First-principles data

W₄VC₅ (P6̄m2) by r2SCAN+SOC => DOS near EF (about ±0.2 eV) 0.296 states/eV per atom
YAl₃O₆ (R3), +2.25% strain applied along the [0001] axis by PET-OMAD-S (machine-learned potential) => strain energy Es 4.322 meV per atom, tension-positive uniaxial stress 6.316 GPa
HfSeH₂ (Pmn2₁), +1% strain applied along the [100] axis by DFT (LDA) => calculated band gap 0.0 eV
Sc₂InN₃ (P3̄m1) by DFT-r2SCAN => volume 12 A^3/atom
PdMn7 (Fm-3m) by MVS (remark: doubtful: the cells may be in different spin or electronic states, so their differences needn't come from the stated change) => net spin moment 2.0 μB per atom
CaPb₂BrCl₅ (Cm) by r2SCAN+rVV10 => mean nearest-neighbour (NN) separation for bromine 2.931 angstrom, mean nearest-neighbour (NN) separation for chlorine 2.771 angstrom
ordered Mg₀.₅Cd₀.₅Te₀.₅S₀.₅ (Cm) by DFT-HSE06 => calculated band gap 2.1 eV
Ti3Zn2Al (Cmmm) by DFT-PBEsol => enthalpy of formation -0.3 eV atom⁻¹
PbCdSn₂Sb₄ (I4̄) by PET-OMat-S (machine-learned potential) => volume 39 A^3/atom
ordered Mg₀.₅Zn₀.₅CuGa (P3̄m1) by PET-MAD-S 1.6 (machine-learned potential) (remark: without LO-TO splitting) => maximum zone-center phonon frequency (no LO-TO splitting) 253 cm^-1
Al₆Sn₅ (R3̄c) by DFT-r2SCAN (remark: doubtful: two programs disagree under PBEsol) => calculated Eg (direct) 0.725 eV
ordered Zr₄Al₀.₅Ga₀.₅ (P4/m) by DFT (LDA) (remark: doubtful: it includes the strain energy of another functional's geometry) => enthalpy of formation -0.2 eV atom⁻¹
Sr₃S₂Se (P3̄m1) by DFT-PBEsol => direction-averaged hole mass mh (harmonic mean) 0.511 mₑ, G_VRH 32.68 GPa, E_Hill 80.65 GPa, elastic tensor component C11 91.53 GPa, elastic tensor component C12 25.89 GPa
silver zinc tin sulfide (I4̄2m), +1.5% biaxial strain parallel to (001) by BEEF-vdW => strain energy Es 1.653 meV per atom, ⟨σ∥⟩ (tension positive) 0.759 GPa
Fe₇Al₂ (P3̄m1), under 3 GPa by r2SCAN+rVV10 => calculated band gap 0.0 eV
ordered Mg₀.₅Hg₀.₅Se₀.₇₅Te₀.₂₅ (R3m), -2% biaxial strain parallel to (112̄0) by DFT-HSE06 => volume 29 A^3/atom